Calculated properties

(001) Ho₂₁Ga₄₀Sb₂ surface (space group P1̄, #2) / r2SCAN meta-GGA / work function: 4.11 eV
(301) TiSi₈N₁₂ surface (space group P2₁/m, #11) / r2SCAN meta-GGA / surface energy: 2.37 J/m2
(001) Sc₁₅Zr₂₁B₄C₃₆ surface (space group P4mm, #99) / r2SCAN meta-GGA / surface energy: 1.25 J/m2
V₅PtZn₂ (space group P4̄m2, #115) / r2SCAN meta-GGA / density: 8.99 g/cm³ / energy above competing phases: 110 meV/atom / cohesive energy: 4.20 eV/atom / states at Fermi level: 0.75 per eV per atom
CaZr₃N₄ (space group Pm3̄m, #221) / r2SCAN+rVV10 / surface energy of the lowest termination of the easiest face: 1.38 J/m² / work function of the lowest termination of the easiest face: 1.73 eV
rock salt strontium monoxide (space group Fm3̄m, #225) / r2SCAN meta-GGA / bulk modulus: 94 GPa [experiment: bulk modulus 86.7 GPa (rocksalt)]
(100) xenotime-type holmium(III) arsenate surface / r2SCAN+rVV10 (remark: 4f levels left out) / semilocal ionisation energy: 8.29 eV / semilocal electron affinity: 3.47 eV
Zn₈Al₇GeSiP₇S₈ (space group Cm, #8) / r2SCANh / formation energy: -0.80 eV/atom
(010) PdPtTlIn surface (space group Cmcm, #63) / DFT (PBEsol) / surface energy: 0.57 J/m2
(011̄2) NiPtO₃ surface (space group R3̄, #148), on: cation, u: Ni 6 / r2SCAN+U with 6 eV on Ni (remark: with the H2O split) / adsorption energy of H2O on a metal or metalloid ion: -1.97 eV / adsorption energy of H2O on a metal or metalloid ion less that of NH3: 0.49 eV
Li₁₈Cd₁₁Sn₉SbHS₃₉ (space group P1, #1) / r2SCAN meta-GGA / volume: 23.1 Å³/atom
BeTh₄Zr₂Cl₁₂ (space group P1̄, #2) / r2SCAN+rVV10 / magnetic moment: 0.00 μB/atom